{"formula": "clean RuO2(110)", "case": "surface Ru atom (bonded to 5 O; 1.4 Å below the surface's top heavy atom; one of 6 alike)", "xc": "r²SCAN+rVV10", "shortest Ru–O bond [Å]": 1.85, "d_max(Ru–O) [Å]": 1.98}
{"formula": "clean C54 TiSi2(001) surface", "case": "Ru atom (bonded to 4 O, and to Si of the surface) of intact adsorbed RuO4, coverage 0.64 per nm²", "xc": "r²SCAN+rVV10", "remark": "the thin slab distorts; the surface is metastable, as it has a lower form; partly dissociated, with a bond stretched by over 18%; at best metastable, as a reacted form is lower; a bond of the surface opens", "shortest Ru–O bond [Å]": 1.98, "d_max(Ru–O) [Å]": 2.11, "ruthenium–silicon bond distance to the surface [Å]": 2.25, "height relative to the topmost heavy atom of the surface before adsorption [Å]": 1.4}
{"formula": "amorphous Al2O3 with 7.2 OH per nm²", "case": "Ru atom (in a molecule with no bond to the surface; bonded to 4 O) of intact adsorbed RuO4, coverage 0.90 per nm²", "xc": "r²SCAN+rVV10", "remark": "one small patch, and a learned potential made the glass; the surface is metastable, as it has a lower form", "shortest Ru–O bond [Å]": 1.68, "d_max(Ru–O) [Å]": 1.70, "height relative to the topmost heavy atom of the surface before adsorption [Å]": 0.2}
{"formula": "surface-hydroxylated m-HfO2(-111) (2.3 OH_t and 2.3 OH_br per nm²)", "case": "Ru atom (bonded to 4 O, and to 2 O of the surface) of intact adsorbed RuO4, coverage 0.76 per nm²", "xc": "r²SCAN+rVV10", "shortest Ru–O bond [Å]": 1.68, "d_max(Ru–O) [Å]": 1.81, "smallest r(Ru–O) to a substrate atom [Å]": 2.14, "longest adsorbate–surface Ru–O bond [Å]": 2.30, "height relative to the topmost heavy atom of the surface before adsorption [Å]": 0.8}
{"formula": "Ru(0001), with a full layer of H in fcc hollows", "case": "Ru atom (bonded to 4 O) of intact adsorbed RuO4, coverage 0.99 per nm²", "xc": "r²SCAN+rVV10", "remark": "at best metastable, as a reacted form is lower", "shortest Ru–O bond [Å]": 1.69, "d_max(Ru–O) [Å]": 1.78, "height relative to the topmost heavy atom of the surface before adsorption [Å]": 3.4}
{"formula": "Mo(110) with one threefold-site O atom per two top-layer Mo atoms (2×1 periodicity)", "case": "Ru atom (bonded to 4 O) of intact adsorbed RuO4, coverage 0.89 per nm²", "xc": "r²SCAN+rVV10", "remark": "partly dissociated, with a bond stretched by over 18%; at best metastable, as a reacted form is lower; a bond of the surface opens", "shortest Ru–O bond [Å]": 1.62, "d_max(Ru–O) [Å]": 2.07, "height relative to the topmost heavy atom of the surface before adsorption [Å]": 1.5}